[HSE06] O interstitial in 3:1:1 (In:Ga:Zn) amorphous In-Ga-Zn oxide, site-averaged (remark: a learned potential made the glass; not checked against measurements, and a related check on crystals missed): E(0/2-) - E_VBM = 1.61 eV
[HSE06] zinc-blende Si₀.₅Ge₀.₅ (F-43m), missing Si atom, alloy with ordered site occupancies, energetically preferred defect structure taken separately for each charge (remark: the spin is unsure; not checked against measurements): E(0/1-) - E_VBM = 0.49 eV, pressure coefficient of the energy separation from the VBM up to the (0/-1) level = 38 meV/GPa, shift per unit pressure of the (0/-1) trap depth measured from the conduction band edge, EC − ET = -55 meV/GPa
[r2SCAN+rVV10 with HSE06 band edges] GeAsSe (Pnna), interstitial Si (remark: a lower state may be missing): E(2+/1+) - E_VBM = 0.68 eV, E_CBM - E(2+/1+) = 1.59 eV
[r2SCAN+rVV10 with HSE06 band edges + a hydrogenic model with r2SCAN's band mass] 2H-WSe₂, substitutional As impurity at the Se site (remark: this method missed its lab check): E(0/1-) - E_VBM = 0.09 eV, E_CBM - E(0/1-) = 1.41 eV
[DD-r2SCAN] C (Fd-3m), pair made of substitutional N and substitutional Si, ground-state configuration in each charge state: E(0/1-) - E_VBM = 4.42 eV, pressure coefficient of the energy separation from the VBM up to the (0/-1) level = 2 meV/GPa, shift per unit pressure of the (0/-1) trap depth measured from the conduction band edge, EC − ET = 4 meV/GPa
[HSE06] B-Ta₂O₅, substitutional La impurity at the Ta site (remark: less sure for a partly filled d or f shell; the host's gap is unsure): E(2+/0) - E_VBM = 1.27 eV, E_CBM - E(2+/0) = 3.49 eV, E(0/2-) - E_VBM = 1.70 eV, E_CBM - E(0/2-) = 3.06 eV
[HSE06] monoclinic ZrO₂, pair made of a substitutional F impurity at the O site and the F interstitial, ground-state configuration in each charge state (remark: not checked against measurements): E(0/1-) - E_VBM = 5.17 eV, pressure coefficient of the energy separation from the VBM up to the (0/-1) level = 11 meV/GPa, shift per unit pressure of the (0/-1) trap depth measured from the conduction band edge, EC − ET = -15 meV/GPa
[HSE06] Mg1 O1, substitutional S impurity at the O site (remark: the host's gap may be too narrow): E(1+/0) - E_VBM = 0.63 eV, E_CBM - E(1+/0) = 5.91 eV
[r2SCAN with HSE06 band edges + a polaron self-interaction correction] beta-Ga2O3 (C2/m), As on O's site, on the 4i site with 3 Ga neighbours at a mean 1.87 Å (remark: the host's gap may be too narrow; this method missed its lab check): E(1+/0) - E_VBM = 3.17 eV, E_CBM - E(1+/0) = 1.03 eV
[DD-RSH-CAM] ordered In₀.₁₂₅Al₀.₈₇₅N (Cm), substitutional Sb impurity at the Al site, ordered alloy, Wyckoff position 2a, coordinated by 4 N at an average distance of 1.91 Å (remark: a charge may not be stable): E(2+/1+) - E_VBM = 3.33 eV, E_CBM - E(2+/1+) = 1.89 eV, E(1+/0) - E_VBM = 3.42 eV, E_CBM - E(1+/0) = 1.81 eV, E(0/1-) - E_VBM = 4.96 eV, E_CBM - E(0/1-) = 0.27 eV
[DD-RSH-CAM] α-MoTe₂, substitutional Zr impurity at the Mo site (remark: less sure for a partly filled d or f shell): E(0/1-) - E_VBM = 0.30 eV, E_CBM - E(0/1-) = 0.84 eV, E(1-/2-) - E_VBM = 0.62 eV, E_CBM - E(1-/2-) = 0.52 eV
[G0W0 from r2SCAN + r2SCAN+rVV10 relaxation energies] cristobalite-like GeSe₂ (I-42d), substitutional P impurity at the Ge site (remark: not converged with the cell's size; not checked against measurements): E(1+/1-) - E_VBM = 1.71 eV